DFT results

formula; space group; theory; result
La2Au3Ga4Ge; P-4m2; DFT-r2SCAN; "imaginary dielectric function ε_2 (interband only) at 3 eV 14; imaginary dielectric function ε_2 (interband only) at 5 eV 7.0"
Ru6GaAl5; Immm; DFT-r2SCAN; "imaginary dielectric function ε_2 (interband only) at 3 eV 12; imaginary dielectric function ε_2 (interband only) at 5 eV 5.6"
ScInGe; Cmcm; DFT-r2SCAN; "imaginary dielectric function ε_2 (interband only) at 0.5 eV 35; imaginary dielectric function ε_2 (interband only) at 0.75 eV 43; imaginary dielectric function ε_2 (interband only) at 1 eV 37; imaginary dielectric function ε_2 (interband only) at 1.25 eV 34; imaginary dielectric function ε_2 (interband only) at 1.5 eV 34; imaginary dielectric function ε_2 (interband only) at 2 eV 24"
Y2PtSi2; P4/mbm; DFT-r2SCAN; "imaginary dielectric function ε_2 (interband only) at 0.5 eV 21; imaginary dielectric function ε_2 (interband only) at 0.75 eV 17; imaginary dielectric function ε_2 (interband only) at 1 eV 14; imaginary dielectric function ε_2 (interband only) at 1.25 eV 14; imaginary dielectric function ε_2 (interband only) at 1.5 eV 15; imaginary dielectric function ε_2 (interband only) at 2 eV 25"
Ti5Nb2Rh; Fmm2; DFT-r2SCAN; "imaginary dielectric function ε_2 (interband only) at 0.5 eV 97; imaginary dielectric function ε_2 (interband only) at 0.75 eV 75; imaginary dielectric function ε_2 (interband only) at 1 eV 47; imaginary dielectric function ε_2 (interband only) at 1.25 eV 40; imaginary dielectric function ε_2 (interband only) at 1.5 eV 29; imaginary dielectric function ε_2 (interband only) at 2 eV 25"
CaNi4SbAs2; P4/mmm; DFT-r2SCAN; "imaginary dielectric function ε_2 (interband only) at 3 eV 9.0; imaginary dielectric function ε_2 (interband only) at 5 eV 6.5"
SrIrInGa; R3m; DFT-r2SCAN; "imaginary dielectric function ε_2 (interband only) at 3 eV 4.6; imaginary dielectric function ε_2 (interband only) at 5 eV 5.9"
PrRh3B2; P6/mmm; DFT-r2SCAN; "imaginary dielectric function ε_2 (interband only) at 0.5 eV 30; imaginary dielectric function ε_2 (interband only) at 0.75 eV 33; imaginary dielectric function ε_2 (interband only) at 1 eV 27; imaginary dielectric function ε_2 (interband only) at 1.25 eV 32; imaginary dielectric function ε_2 (interband only) at 1.5 eV 28; imaginary dielectric function ε_2 (interband only) at 2 eV 16"
HfCu6Al; Pmm2; DFT-r2SCAN; "imaginary dielectric function ε_2 (interband only) at 0.5 eV 73; imaginary dielectric function ε_2 (interband only) at 0.75 eV 45; imaginary dielectric function ε_2 (interband only) at 1 eV 43; imaginary dielectric function ε_2 (interband only) at 1.25 eV 42; imaginary dielectric function ε_2 (interband only) at 1.5 eV 29; imaginary dielectric function ε_2 (interband only) at 2 eV 20"
LaPtZn; P-6m2; DFT-r2SCAN; "imaginary dielectric function ε_2 (interband only) at 0.5 eV 48; imaginary dielectric function ε_2 (interband only) at 0.75 eV 46; imaginary dielectric function ε_2 (interband only) at 1 eV 54; imaginary dielectric function ε_2 (interband only) at 1.25 eV 31; imaginary dielectric function ε_2 (interband only) at 1.5 eV 23; imaginary dielectric function ε_2 (interband only) at 2 eV 9.9"
Mg4Zn7; C2/m; DFT-r2SCAN; "imaginary dielectric function ε_2 (interband only) at 0.5 eV 160; imaginary dielectric function ε_2 (interband only) at 0.75 eV 113; imaginary dielectric function ε_2 (interband only) at 1 eV 90; imaginary dielectric function ε_2 (interband only) at 1.25 eV 72; imaginary dielectric function ε_2 (interband only) at 1.5 eV 58; imaginary dielectric function ε_2 (interband only) at 2 eV 34"
Sc2VRu5B2; P4/mbm; DFT-r2SCAN; "imaginary dielectric function ε_2 (interband only) at 0.5 eV 54; imaginary dielectric function ε_2 (interband only) at 0.75 eV 47; imaginary dielectric function ε_2 (interband only) at 1 eV 32; imaginary dielectric function ε_2 (interband only) at 1.25 eV 22; imaginary dielectric function ε_2 (interband only) at 1.5 eV 21; imaginary dielectric function ε_2 (interband only) at 2 eV 30"
ZrRhPdIn; F-43m; DFT-r2SCAN; "imaginary dielectric function ε_2 (interband only) at 0.5 eV 57; imaginary dielectric function ε_2 (interband only) at 0.75 eV 43; imaginary dielectric function ε_2 (interband only) at 1 eV 36; imaginary dielectric function ε_2 (interband only) at 1.25 eV 13; imaginary dielectric function ε_2 (interband only) at 1.5 eV 8.4; imaginary dielectric function ε_2 (interband only) at 2 eV 12"
FeIrPt2; Cmmm; DFT-r2SCAN; "imaginary dielectric function ε_2 (interband only) at 3 eV 15; imaginary dielectric function ε_2 (interband only) at 5 eV 6.7"
Zr3Pd4P4; Immm; DFT-r2SCAN; "imaginary dielectric function ε_2 (interband only) at 0.5 eV 36; imaginary dielectric function ε_2 (interband only) at 0.75 eV 48; imaginary dielectric function ε_2 (interband only) at 1 eV 36; imaginary dielectric function ε_2 (interband only) at 1.25 eV 26; imaginary dielectric function ε_2 (interband only) at 1.5 eV 22; imaginary dielectric function ε_2 (interband only) at 2 eV 19"
RhPd3; I4/mmm; DFT-r2SCAN; "imaginary dielectric function ε_2 (interband only) at 3 eV 11; imaginary dielectric function ε_2 (interband only) at 5 eV 4.9"